Calculated properties

Calculations on H2F3⁻-mediated cleavage of the Si-O bond of Si(OH)2F-OH in water (3 further explicit waters, etchant at 1 mol/L, associative path) with DLPNO-CCSD(T)/CBS//B3LYP-D4 plus ωB97M-V/SMD solvation (remark: this method missed its lab check) yield a product-complex free energy at 25 °C, referenced to the free reactants of -21.3 kJ mol⁻¹. With r2SCAN+rVV10, we obtain for the reaction CH3* + H* → CH4(g) (recombinative desorption) at two bonded surface atoms (Ga-CH3 and N-H) on otherwise clean (10-10) surface of GaN subjected to −1.5% strain in the surface plane (1.28 nm² cell) (remark: not checked against measurements) a ΔE_rxn (separated products) of 1.70 eV, a reaction energy to the adsorbed products, before desorption of 1.42 eV and an E_des (product) of 0.27 eV. With r2SCAN, we obtain for a Zn atom (bonded to 3 O and 1 H; to 4 O without the defect; 1.88 Å from the defect) at an O vacancy with one H 3.4 Å away (charge -1; as H on metal; the missing O was bonded to 1 Ga and 3 Zn; the metals nearest to the vacant site are Zn at 1.5 Å, Ga at 1.6 Å, Zn at 2.8 Å, Zn at 3.3 Å and Zn at 3.4 Å) in amorphous In-Ga-Zn oxide (In:Ga:Zn = 1:1:2) (remark: not checked against measurements; a learned potential made the glass; metals trap two of the electrons, and in HSE06 such forms are almost never as stable as charge +1; without the cell's charged background, about 0.2 eV higher per unit of positive charge; with the core hole its sign may differ) an initial-state ΔBE(Zn 1s) vs. the Zn mean in the defect-free film of 0.63 eV and a ΔE_B(Zn 1s, initial state) with respect to the same site in the defect-free cell of 0.78 eV. Calculations on P_i in monoclinic hafnium(IV) oxide [P2_1/c, no. 14] (charge +3) with HSE06 yield a shortest P–O interatomic distance of 1.58 Å, a P–O stretching force constant for the nearest O atom of 27.2 eV/Å², a distance from P to each of its 2nd to 3rd closest O neighbors of 1.60 Å, a k_stretch(P–O) for the 2nd–3rd closest O atoms to P of 21.7 eV/Å², a shortest P–Hf interatomic distance of 2.44 Å and a P–Hf stretching force constant for the nearest Hf atom of 18.1 eV/Å². With r2SCAN+rVV10 with HSE06 band edges, we obtain for Ag on Bi's site in rhombohedral Bi2Te3 [R-3m] (in the growth that favours it most, with chemical potentials relative to the elements of -0.12 eV for Ag and -0.67 eV for Bi) (remark: not checked against measurements) a formation energy (charge -1, Fermi level at VBM) of 1.18 eV, a formation energy (charge -2, Fermi level at VBM) of 1.23 eV and a defect formation enthalpy with the Fermi energy at midgap of 0.38 eV. With PBEsol, we obtain for the band of the Si-O stretch of OH bonded to Si (mixed with the motion of the slab's own bonds; the higher in wavenumber of 2 such; 2 modes per cell) at the reacting site after the step O-HfCl3* + H2O → O-HfCl2(OH)* + HCl (earlier: HfCl4 binds at O-H and loses Cl as HCl) on α-cristobalite SiO2(101) with 4.9 single silanols per nm² (1.6 nm² cell) (remark: not checked against measurements; the product may have lower forms) an infrared intensity per cell for polarization perpendicular to the surface of 280 km/mol. Calculations on the Ga_Zr-C_O associate in m-zirconium(IV) oxide (charge +1, at a 3-fold site of O, C1 symmetry, atom: the defect's C, with 2 O, 1 Ga and 1 Zr as neighbours) with r2SCAN (remark: the structure may be metastable in r2SCAN) yield a largest wavenumber from the one-atom partial Hessian (rest of the lattice frozen) of 902 cm-1, an Einstein wavenumber along the intermediate principal axis (all other atoms fixed) of 719 cm-1 and a lowest principal Einstein frequency of the atom with the rest of the lattice held fixed of 571 cm-1. Calculations on an O atom (neighbours Ga at 1.81 Å (which has 4 O), Ga at 1.91 Å (6 O), Ga at 1.95 Å (5 O)) in amorphous Ga2O3 (defect-free, quenched sample 5, 1 eV broadening, energy scale calibrated to ZnO's measured peak) with r2SCAN with half a core hole (remark: such values missed their lab check; a learned potential made the glass) yield a rising-edge energy at 0.25 Mb in the O K-edge absorption spectrum of 532.83 eV, an absorption-weighted mean photon energy ⟨E⟩ at the O K edge from 528 to 548 eV of 539.73 eV, an energy position of peak 1 of 4 in the O K-edge X-ray absorption near-edge structure of 535.5 eV, an energy position of oxygen K-edge XANES peak 2 of 4 of 537.4 eV, an O K-edge XAS peak energy E_peak (3rd of 4) of 539.4 eV and a photon energy of the 4th of 4 absorption maxima at the oxygen K edge of 541.9 eV. Calculations on rhodium thermal ALD on Rh(100), metal precursor dicarbonyl(cyclopentadienyl)rhodium(I), co-reactant N2H4 (doses: 10 Pa for 2 s then 100 Pa for 10 s, with 5 s purges) with a mean-field microkinetic model on rev-vdW-DF2 (worse than guessing on published processes) (remark: this model missed its lab check; the precursor already loosens a ligand as it lands; the model has no sink for the precursor's carbon, so any that stays limits growth; self-limited growth, with solid C favoured) yield a net growth per cycle (GPC) of Rh at 400 °C of 0.49 atoms/nm². With finite-field PBEsol, we obtain for those unreacted N-H bonds that were held in place (6 per cell) around the step O-H* + SiMe3(NMe2) → O-SiMe3* + HNMe2 on AlN(10-10) fully covered with Al–OH and N–H groups (one adsorbate per top-layer Al or N) (0.9 nm² cell) (remark: not checked against measurements; each bond is taken as a local mode) a pre-reaction IR intensity summed over their stretching modes, with the field perpendicular to the surface of 123 km/mol. With r2SCAN, we obtain for cleavage fracture on (100) planes in HfSi2 (hafnium disilicide) [Cmcm, no. 63] (C49 structure, axes c < a < b, a cut that shares one atomic plane's atoms between the two sides, with 1 Hf and 1 Si per cell outermost on one side and 1 Hf and 3 Si per cell on the other) (remark: r2SCAN probably overstates the clean faces' magnetism; this cut was chosen for its relaxed work, and a flat one may break fewer bonds) a traction at a rigid opening displacement of 1.4 Å of 16.1 GPa, a traction at a rigid opening displacement of 1.9 Å of 9.12 GPa, a traction at a rigid opening displacement of 2.6 Å of 3.77 GPa and a traction at a rigid opening displacement of 3.6 Å of 1.69 GPa. Calculations on Al-for-N substitution in the TiN(001)/a-Ta2O5/TiN(001) stack (excess O: 5.2 nm⁻²) (1.5 Å from the electrode's outer plane at interface 1, at a site bonded to 5 Ti, 8.6×10¹³ per cm²) with LAK (remark: one site in one model; the defect moves or rebonds away from this site) yield a charge state of the Al atom by Bader charge partitioning of 1.62 e. With RPBE//rev-vdW-DF2, we obtain for H2* → 2 H* on acac-precovered Mo(321) (2.4 acac/nm²) (1.67 nm² cell, acac: acetylacetonate) (remark: not checked against measurements; it may split as it lands) a reaction energy with each species adsorbed separately of -1.12 eV. Calculations on (Mg, Si) co-doped layered hexagonal Al0.75Sc0.25N with 4.17% Mg and 4.17% Si on the cation sites, layers held flat (stress-free, one quasi-random Al32Sc12Si2Mg2N48 cell) with r2SCAN+rVV10 yield an effective coordination number of Al of 4.6, a mean bond length at Al sites of 1.966 Å, an effective coordination number of Si of 4.4, a mean bond length at Si sites of 1.848 Å, an effective coordination number of Sc of 4.9 and a mean bond length at Sc sites of 2.105 Å. With PBEsol, we obtain for Mn substituting for Ti at the (131) twin boundary in C54 TiSi2 (1.37 solute atoms per nm², with a the shortest axis and c the longest) (remark: the functionals differ on the solute's moment) a magnetic moment of the Mn solute of 0.00 Bohr magnetons. With r2SCAN, we obtain for wurtzite-structure GaN with 4.17% of its cation sites occupied by Cr (stress-free, one quasi-random Ga46Cr2N48 cell) (remark: not checked against measurements; the gap is narrow, which makes responses unsure) a static dielectric constant perpendicular to c at fixed strain of 10.10 and a static dielectric constant parallel to c at constant strain, ε_∥^S of 10.88. With r2SCAN with a full core hole, we obtain for an O atom (of a hydroxyl; neighbours Zn at 1.93 Å (which has 4 O), Zn at 1.97 Å (4 O); H at 0.982 Å; 0.98 Å from the defect) at interstitial H (charge +1; as a hydroxyl; nearest metals Zn at 2.4 Å, Zn at 2.6 Å, Zn at 2.6 Å, Zn at 2.8 Å and Zn at 2.9 Å) in In-Zn-O in the amorphous phase (In:Zn at. ratio 1:5) (remark: such values missed their lab check; a learned potential made the glass; includes a lasting rearrangement of the glass) an O K-edge XAS onset shift vs. the same atom in the defect-free structure of 1.47 eV and a defect-induced shift of the same atom's O K-edge absorption centroid of 0.96 eV. With HSE06, we obtain for Si on Sn's site in rutile SnO2 [P42/mnm] (net spin 1 μB at charge +1 and 0 μB at charge 0) a mass-weighted displacement ΔQ between charge states +1 and 0 of 3.17 amu^½ Å and a largest atom displacement on changing charge state, +1/0 of 0.24 Å. Calculations on the reaction Si-O + NH3 → Si-NH2 + H-O of one molecule with one Si-O bond in glassy HfSiO4 (at one 1.59 Å bond picked as typical, with the attacked Si bonded to 4 O, and the leaving O to 1 Si and 1 Hf at an angle of 157° to the bond) with r2SCAN+rVV10 (remark: a learned potential made the glass; the attacked bond doesn't fully break; a higher saddle may lie on the way) yield a zero-point vibrational energy (ZPVE) correction to the saddle-point energy relative to the free molecule and the gas-free glass of -0.02 eV. Calculations on a Ga atom (neighbours O at 1.79, 1.82, 1.84 and 1.90 Å; nearest metal In at 2.83 Å; 2.52 Å from the defect) at an O vacancy (charge +2; the missing O was bonded to 2 In, 1 Ga and 1 Zn; nearest metals Zn at 2.0 Å, Ga at 2.5 Å, In at 2.6 Å, In at 2.7 Å and Ga at 2.8 Å) in amorphous 2:1:2 indium-gallium-zinc oxide with HSE06 on r2SCAN geometries (remark: such values missed their lab check; a learned potential made the glass) yield a NQCC C_Q for Ga-71 of 18.6 MHz and an EFG asymmetry parameter η of 0.87. Calculations on an ordered monolayer of the sulfonic acid C8H18O3S (R-SO3H → RSO3* + H*, R = octyl, H* on a surface anion) on uncovered (110) surface of GeO2 with the rutile structure (3.74 molecules per nm², 2 per cell) with optB88-vdW on rev-vdW-DF2 geometries (remark: this kind of calculation missed its lab check; sensitive to the slab's thickness; such changes were mostly too negative) yield a coating-induced work function change Δφ from the vacuum level shift under flat-band conditions of -1.57 eV. With r2SCAN on HSE06 geometries, we obtain for Mo_i in α-aluminum(III) oxide [R-3c, no. 167] (charge +2, spin 1, about S6 symmetry, nucleus: O with 4 Al at 1.89 to 2.13 Å and 1 Mo at 2.07 Å, 2.07 Å from the atom with the most spin, mean of 6 alike) (remark: in a test radical the isotropic part was over 25% off the all-electron value) an a_iso(¹⁷O) of -2.49 MHz and an axial component of the ¹⁷O hyperfine tensor, (A∥ − A_iso)/2 of -2.33 MHz. With r2SCAN+rVV10 with HSE06 band edges, we obtain for Pd_i in AlSb (aluminium antimonide) [F-43m, no. 216] (with the pure elements as reservoirs) (remark: a lower state may be missing; not checked against measurements) a defect formation enthalpy with the Fermi energy at midgap of 0.23 eV and a favored charge state for the Fermi level at the gap center of 0.00 e. Calculations on N on O's site next to Zr on La's site in hexagonal La2O3 [P-3m1] (charge +3, spin 1/2, on the O site with 4 La at a mean 2.39 Å, about C1 symmetry, nucleus: La with 6 O at 2.33 to 2.74 Å and 1 N at 2.57 Å, 2.57 Å from the atom with the most spin) with HSE06 yield a spin density integrated over the atom's Voronoi cell of -0.003 electrons and a d-orbital spin population in the atom's PAW sphere of -0.003 electrons. With r2SCAN, we obtain for an O atom (bonded to 2 In and 1 Zn; 3.94 Å from the defect) at an O vacancy (charge +2; the missing O was bonded to 3 Ga; nearest metals Ga at 1.6 Å, Ga at 2.1 Å, Ga at 2.7 Å, Ga at 2.7 Å and In at 3.2 Å) in amorphous InGaZnO4 cooled from the melt at 3 K/ps (remark: not checked against measurements; a learned potential made the glass; includes a lasting rearrangement of the glass; without the cell's charged background, about 0.2 eV higher per unit of positive charge; with the core hole its sign may differ) an initial-state ΔBE(O 1s) vs. the O mean in the defect-free film of -0.56 eV and a ΔE_B(O 1s, initial state) with respect to the same site in the defect-free cell of -0.32 eV. Calculations on Mg at the Ta-terminated Cu(111)/B1-TaN(111) coincidence interface (one solute atom per 0.72 nm², matched at 13:9 surface cells, rotated by 13.9°, TaN strained by -2.3% and -2.3%) with PBEsol (remark: the same calculation in r2SCAN missed its lab check; an idealized interface, with no sites tried inside the TaN; the partner has distorted; the conductor would break within itself first) yield an effect of solute on work of separation, per solute atom, Rice-Wang (positive = cohesion-enhancing, negative = embrittling), Cu-side fracture surface carrying the solute of -0.49 eV. With r2SCAN, we obtain for interstitial Li at the core of the 30° Shockley partial dislocation with C core atoms in SiC (carborundum) [F-43m, no. 216] (Burgers vector 1/6⟨112⟩, line along ⟨110⟩, glide plane (111), core structure: glide set, with its core atoms paired along the line, one defect per 12.3 Å of line) (remark: not checked against measurements) a (+1/0) transition level above the bulk valence band maximum for the defect at the dislocation core of 1.07 eV and a (0/-1) transition level above the bulk valence band maximum for the defect at the dislocation core of 1.14 eV. Calculations on the decomposition of surface-bound SiCl4 to surface-bound SiCl3 and Cl on Si-terminated NbSi2(10-12) bearing an Cl precoverage of 9.1 per nm² (1.53 nm² cell) with optB88-vdW//rev-vdW-DF2 (remark: the same calculation in rev-vdW-DF2 missed its lab check on clean surfaces' barriers; the surface itself rearranges; the layer rearranges into a lower form than its reference; the layer has a lower arrangement that the search missed; the barrier may be too high, as the path starts above the reactants' lowest state; counts from the reactant's rearranged layer; the top may be too high, as its layer is in a higher form than the reactant's; the search may have missed a lower arrangement of the layer; may include a further rebuilding of the surface; the barrier may be too low, as DFT didn't follow the whole path) yield an E_a from the adsorbed reactant of 2.15 eV. Calculations on SiH2Cl adsorbed on Ni/Si-terminated NiSi(111) precovered with 1.9 (EtCp) per nm² (1.54 nm² cell) with RPBE//rev-vdW-DF2 (remark: the same calculation in rev-vdW-DF2 missed its lab check on clean surfaces; the clean surface's cell may differ in width) yield a shift in adsorption energy vs. the clean surface (positive if weaker) of -0.01 eV. Calculations on the ligand dissociation step Al(CH3CH(CH2)CH3)(CH2CHCH2)_ads → Al(CH3CH(CH2)CH3)_ads + CH2CHCH2_ads on the Al-terminated NiAl(100) slab with harmonic transition-state theory on rev-vdW-DF2 (remark: this method missed its lab check on barriers) yield a log10 k_f(200 °C) in s⁻¹ of 7.7, a log10 k_f(300 °C) in s⁻¹ of 8.7, a log10 k_f(400 °C) in s⁻¹ of 9.4 and a log10 of the reverse rate constant in s⁻¹ at 300 °C, per site at unit coverages of 1.8. With r2SCAN+rVV10, we obtain for an adatom of vanadium on free-standing monolayer 2H-WS2 (remark: not checked against measurements) a binding energy of the free neutral atom to the sheet (positive if bound) of 1.95 eV. Calculations on a single Cl adatom on Pd(111) with PBEsol (remark: not checked against measurements) yield an adatom adsorption energy E_ads (gas-phase atom as zero, negative if bound) of -3.568 eV.